Calculated properties

the gas-phase dissociative electron attachment e⁻ + ZnCp2 → ZnCp⁻ + Cp by PBE0-D3(BJ)//ωB97X-D3(BJ) (remark: not checked against measurements) => thermochemical threshold energy at 0 K 0.66 eV
gas-phase dissociative ionization e⁻ + SnCl(NMe2) → SnCl⁺ + NMe2 + 2 e⁻ by CCSD(T)//ωB97X-D3(BJ) (remark: not checked against measurements) => thermochemical threshold energy at 0 K 10.04 eV